DFT results

[r2SCAN] intermetallic RuPt (P3̄m1), in the unit cell of RuNi: e-ph resistivity at room temperature (I ∥ ab) = 10.25 μΩ·cm, c-axis resistivity due to electron-phonon scattering at room temperature = 13.34 μΩ·cm, electron-phonon coupling constant λ = 0.599, electron mean free path at room temperature = 5.453 nm